First-principles data

the aqueous cleavage of the Si-O bond of Si(OH)3-OSi(OH)F2 (a cluster model of SiO2) by HF2⁻, 3 further explicit waters, etchant at 1 mol/L, associative path by PBE0-D3(BJ)/SMD//B3LYP-D4 (remark: this method missed its lab check) -> Gibbs free energy of activation ΔG‡ at 25 °C for the greatest climb from the reactants or any previously reached minimum 41.0 kJ mol⁻¹, decadic logarithm of the Eyring–Polanyi rate per bond in s⁻¹ at 25 °C with etchant at 1 mol dm⁻³ 5.6
the aqueous cleavage of the Si-O bond of Si(OSiH3)2F-OSiH3 (a cluster model of SiO2) by H2PO4⁻, 3 further explicit waters, etchant at 1 mol/L, an alternative to the lowest path found, associative path by r2SCAN-D4/SMD//B3LYP-D4 (remark: this method missed its lab check) -> Gibbs free energy of activation ΔG‡ at 25 °C for the greatest climb from the reactants or any previously reached minimum 47.1 kJ mol⁻¹
H$_3$PO$_4$-induced splitting of Ge(OH)$_3$-OGeH$_3$ (GeO$_2$ model cluster) at its Ge–O bond under aqueous conditions, 3 additional explicit water molecules, 1 M etchant, associative mechanism by r2SCAN-D4/SMD//B3LYP-D4 (remark: this method missed its lab check) -> Gibbs free energy of activation ΔG‡ at 25 °C for the greatest climb from the reactants or any previously reached minimum 28.8 kJ mol⁻¹, decadic logarithm of the Eyring–Polanyi rate per bond in s⁻¹ at 25 °C with etchant at 1 mol dm⁻³ 7.7
Si–Cl bond-breaking reaction in water between H$_3$PO$_4$ and the Si(SiH$_3$)$_3$–Cl cluster model of halogen-etched Si, 3 additional explicit water molecules, 1 M etchant, associative mechanism by ωB97M-V/C-PCM//B3LYP-D4 (remark: this method missed its lab check; rough, as its top isn't a saddle) -> Gibbs free energy of activation ΔG‡ at 25 °C for the greatest climb from the reactants or any previously reached minimum 54.3 kJ mol⁻¹, decadic logarithm of the Eyring–Polanyi rate per bond in s⁻¹ at 25 °C with etchant at 1 mol dm⁻³ 3.3
the aqueous cleavage of the Si-O bond of Si(OH)3-OSi(OH)3 (a cluster model of SiO2) by OH⁻, 1 further explicit water, etchant at 1 mol/L, associative path by ωB97M-V/SMD//B3LYP-D4 (remark: this method missed its lab check; with so few waters the separated reactants lie too high, so the etchant seems too reactive) -> Gibbs free energy of activation ΔG‡ at 25 °C for the greatest climb from the reactants or any previously reached minimum 51.6 kJ mol⁻¹, decadic logarithm of the Eyring–Polanyi rate per bond in s⁻¹ at 25 °C with etchant at 1 mol dm⁻³ 3.7
aqueous Si-Cl scission on post-halogen-etch Si (SiH(SiH$_3$)$_2$-Cl cluster) with F⁻ as the attacking species, 3 additional explicit water molecules, 1 M etchant, associative mechanism by ωB97M-V/SMD//B3LYP-D4 (remark: this method missed its lab check; rough, as its top isn't a saddle) -> Gibbs free energy of activation ΔG‡ at 25 °C for the greatest climb from the reactants or any previously reached minimum 31.2 kJ mol⁻¹, decadic logarithm of the Eyring–Polanyi rate per bond in s⁻¹ at 25 °C with etchant at 1 mol dm⁻³ 7.3
HF-induced splitting of GeH(SiH$_3$)(OH)-SiH$_3$ (SiGe model cluster) at its Ge–Si bond under aqueous conditions, 3 additional explicit waters, etchant concentration 1 mol/L, direct mechanism with no adduct formation, alternative to the lowest-energy path located by LC-ωPBE-D3(BJ)/SMD//B3LYP-D4 (remark: this method missed its lab check; ωB97M-V's barriers for Ge and SiGe are far above those from measured etch rates) -> Gibbs free energy of activation ΔG‡ at 25 °C for the greatest climb from the reactants or any previously reached minimum 175.9 kJ mol⁻¹
reaction in which HF in water splits the Si–N bond of SiH-NH at one vertex of a Si$_4$(NH)$_6$ cage mimicking silicon nitride (all other vertices bearing H), 3 additional explicit water molecules, 1 M etchant, associative mechanism by LC-ωPBE-D3(BJ)/SMD//B3LYP-D4 (remark: this method missed its lab check; ωB97M-V's Si-N barriers are far below those from measured etch rates) -> Gibbs free energy of activation ΔG‡ at 25 °C for the greatest climb from the reactants or any previously reached minimum 16.8 kJ mol⁻¹, decadic logarithm of the Eyring–Polanyi rate per bond in s⁻¹ at 25 °C with etchant at 1 mol dm⁻³ 9.8
aqueous-phase Si–O bond scission by H$_3$PO$_4$ + H$_3$O⁺ in the SiO$_2$ model cluster Si(OH)$_3$-OSiH$_3$, reactants plus 3 explicit H2O, preformed etchant complex conc. 1 M, associative mechanism, alt. to lowest path found by LC-ωPBE-D3(BJ)/SMD//B3LYP-D4 (remark: this method missed its lab check) -> Gibbs free energy of activation ΔG‡ at 25 °C for the greatest climb from the reactants or any previously reached minimum 71.0 kJ mol⁻¹
the aqueous cleavage of the Si-O bond of Si(OH)3-OSi(OH)F2 (a cluster model of SiO2) by OH⁻, 3 further explicit waters, etchant at 1 mol/L, associative path by LC-ωPBE-D3(BJ)/SMD//B3LYP-D4 (remark: this method missed its lab check) -> Gibbs free energy of activation ΔG‡ at 25 °C for the greatest climb from the reactants or any previously reached minimum 64.6 kJ mol⁻¹, decadic logarithm of the Eyring–Polanyi rate per bond in s⁻¹ at 25 °C with etchant at 1 mol dm⁻³ 1.5
cleavage of the Si–N bond of the silicon nitride cluster model Si(OH)$_3$-N(SiH$_3$)$_2$ by HCl in aqueous solution, reactants plus 3 explicit H2O, preformed etchant complex conc. 1 M, associative mechanism, alt. to lowest path found by ωB97M-V/C-PCM//B3LYP-D4 (remark: this method missed its lab check; ωB97M-V's Si-N barriers are far below those from measured etch rates) -> Gibbs free energy of activation ΔG‡ at 25 °C for the greatest climb from the reactants or any previously reached minimum 56.7 kJ mol⁻¹
the aqueous cleavage of the Si-O bond of Si(CH3)2(OH)-OSiH3 (a cluster model of a low-k organosilicate) by OH⁻, 3 further explicit waters, etchant at 1 mol/L, associative path by r2SCAN-D4/SMD//B3LYP-D4 (remark: this method missed its lab check) -> Gibbs free energy of activation ΔG‡ at 25 °C for the greatest climb from the reactants or any previously reached minimum 62.7 kJ mol⁻¹, decadic logarithm of the Eyring–Polanyi rate per bond in s⁻¹ at 25 °C with etchant at 1 mol dm⁻³ 1.8
the aqueous cleavage of the Ga-N bond of Ga(OH)2(H2O)-NHGa(OH)2(H2O) (a cluster model of GaN) by NH3, 3 further explicit waters, etchant at 1 mol/L, a path on which the metal first binds the new group by PBE0-D3(BJ)/SMD//B3LYP-D4 (remark: this method missed its lab check; the metal has fewer neighbors than in many solids, so may react far more easily than its film; the metal may hold too few waters; ωB97M-V's barriers on metals are below measured ones; forms with a further bridge, which can be much lower, were left out) -> Gibbs free energy of activation ΔG‡ at 25 °C for the greatest climb from the reactants or any previously reached minimum 62.6 kJ mol⁻¹, decadic logarithm of the Eyring–Polanyi rate per bond in s⁻¹ at 25 °C with etchant at 1 mol dm⁻³ 1.8
the aqueous cleavage of the Ge-Si bond of GeH(SiH3)2-SiH3 (a cluster model of SiGe) by F⁻, 3 further explicit waters, etchant at 1 mol/L, direct path with no adduct by ωB97M-V/C-PCM//B3LYP-D4 (remark: this method missed its lab check; ωB97M-V's barriers for Ge and SiGe are far above those from measured etch rates) -> Gibbs free energy of activation ΔG‡ at 25 °C for the greatest climb from the reactants or any previously reached minimum 175.6 kJ mol⁻¹, decadic logarithm of the Eyring–Polanyi rate per bond in s⁻¹ at 25 °C with etchant at 1 mol dm⁻³ -18.0
Zn-O bond cleavage in Zn(OH)(H$_2$O)$_2$-OGa(OH)$_2$(H$_2$O) (a cluster model for In, Ga, Zn or Sn oxides such as IGZO or ITO) by OH⁻ in aqueous solution, reactants plus 3 explicit H2O, etchant conc. 1 M, hydrolysis route by r2SCAN-D4/SMD//B3LYP-D4 (remark: this method missed its lab check; the metal has fewer neighbors than in many solids, so may react far more easily than its film; the metal may hold too few waters; ωB97M-V's barriers on metals are below measured ones; forms with a further bridge, which can be much lower, were left out) -> Gibbs free energy of activation ΔG‡ at 25 °C for the greatest climb from the reactants or any previously reached minimum 26.9 kJ mol⁻¹, decadic logarithm of the Eyring–Polanyi rate per bond in s⁻¹ at 25 °C with etchant at 1 mol dm⁻³ 8.1
aqueous reaction of water with the In$_2$O$_3$ model cluster In(OH)$_2$(H$_2$O)-OIn(OH)$_2$(H$_2$O) that breaks the In–O bond, model with 3 extra explicit waters, bond hydrolysis in pure water by PBE0-D3(BJ)/SMD//B3LYP-D4 (remark: this method missed its lab check; the metal has fewer neighbors than in many solids, so may react far more easily than its film; the metal may hold too few waters; ωB97M-V's barriers on metals are below measured ones; forms with a further bridge, which can be much lower, were left out) -> Gibbs free energy of activation ΔG‡ at 25 °C for the greatest climb from the reactants or any previously reached minimum 34.3 kJ mol⁻¹, lg(k/s⁻¹) per bond from Eyring theory in pure H2O at 25 °C 6.8
the aqueous cleavage of the Si-O bond of Si(OH)3-OSiH3 (a cluster model of SiO2) by OH⁻, 3 further explicit waters, etchant at 1 mol/L, associative path by ωB97M-V/SMD//B3LYP-D4 (remark: this method missed its lab check) -> Gibbs free energy of activation ΔG‡ at 25 °C for the greatest climb from the reactants or any previously reached minimum 55.4 kJ mol⁻¹, decadic logarithm of the Eyring–Polanyi rate per bond in s⁻¹ at 25 °C with etchant at 1 mol dm⁻³ 3.1, log10 of the dilute-limit bimolecular TST rate constant per bond in M⁻¹ s⁻¹ at 25 °C 6.2
water-induced rupture of the Ge–Ge bond in the model germanium cluster Ge(GeH$_3$)(OH)$_2$-GeH$_3$ with the aid of HF in aqueous medium, 3 additional explicit waters, etchant concentration 1 mol/L, direct mechanism with no adduct formation, alternative to the lowest-energy path located by r2SCAN-D4/SMD//B3LYP-D4 (remark: this method missed its lab check; ωB97M-V's barriers for Ge and SiGe are far above those from measured etch rates) -> Gibbs free energy of activation ΔG‡ at 25 °C for the greatest climb from the reactants or any previously reached minimum 136.1 kJ mol⁻¹
aqueous Si(OH)$_2$F-OSi(OH)$_3$ + OH⁻ reaction (Si–O cleavage, SiO$_2$ cluster model), 1 further explicit water, etchant at 1 mol/L, an alternative to the lowest path found, associative path by ωB97M-V/C-PCM//B3LYP-D4 (remark: this method missed its lab check; with so few waters the separated reactants lie too high, so the etchant seems too reactive) -> Gibbs free energy of activation ΔG‡ at 25 °C for the greatest climb from the reactants or any previously reached minimum 53.7 kJ mol⁻¹
aqueous cleavage of the Si-H bond of Si-H at a corner of a ten-atom cage cut from silicon and capped with H, as on a (111) face (a cluster model of silicon) by HF, reactants plus 3 explicit H2O, etchant conc. 1 M, direct non-adduct route by ωB97M-V/C-PCM//B3LYP-D4 (remark: this method missed its lab check) -> Gibbs free energy of activation ΔG‡ at 25 °C for the greatest climb from the reactants or any previously reached minimum 135.3 kJ mol⁻¹, decadic logarithm of the Eyring–Polanyi rate per bond in s⁻¹ at 25 °C with etchant at 1 mol dm⁻³ -10.9
HCl-induced splitting of GaCl$_2$(H$_2$O)-NH$_2$ (GaN model cluster) at its Ga–N bond under aqueous conditions, via initial addition of the incoming ligand to the metal, 1 M etchant as a preformed complex, 3 added explicit waters by PBE0-D3(BJ)/SMD//B3LYP-D4 (remark: this method missed its lab check; the metal has fewer neighbors than in many solids, so may react far more easily than its film; the metal may hold too few waters; ωB97M-V's barriers on metals are below measured ones) -> Gibbs free energy of activation ΔG‡ at 25 °C for the greatest climb from the reactants or any previously reached minimum 50.9 kJ mol⁻¹, common logarithm of the transition-state theory (TST) rate per bond per second with 1 molar pre-associated etchant at 25 °C 3.9
the aqueous cleavage of the Si-O bond of SiF3-OSi(OSiH3)3 (a cluster model of SiO2) by F⁻, 3 further explicit waters, etchant at 1 mol/L, an alternative to the lowest path found, associative path by r2SCAN-D4/SMD//B3LYP-D4 (remark: this method missed its lab check; rough, as a constrained structure stands in for a saddle) -> Gibbs free energy of activation ΔG‡ at 25 °C for the greatest climb from the reactants or any previously reached minimum 34.3 kJ mol⁻¹
Si-N cleavage in SiH(NH$_2$)$_2$-NHSiH$_3$ (cluster model of H-rich nitride or polysilazane, etchant: HF$_2$⁻, solvent: water), 3 additional explicit water molecules, 1 M etchant, associative mechanism by r2SCAN-D4/SMD//B3LYP-D4 (remark: this method missed its lab check; probably overstates the barrier, as another protonated group would leave first; ωB97M-V's Si-N barriers are far below those from measured etch rates) -> Gibbs free energy of activation ΔG‡ at 25 °C for the greatest climb from the reactants or any previously reached minimum 66.4 kJ mol⁻¹, decadic logarithm of the Eyring–Polanyi rate per bond in s⁻¹ at 25 °C with etchant at 1 mol dm⁻³ 1.2
reaction of liquid water with Si(GeH$_3$)F$_2$-H (a cluster model of SiGe) that breaks the Si-H bond, 3 additional explicit water molecules, pure water, associative pathway, not the lowest one found by r2SCAN-D4/SMD//B3LYP-D4 (remark: this method missed its lab check; rough, as a constrained structure stands in for a saddle) -> Gibbs free energy of activation ΔG‡ at 25 °C for the greatest climb from the reactants or any previously reached minimum 46.2 kJ mol⁻¹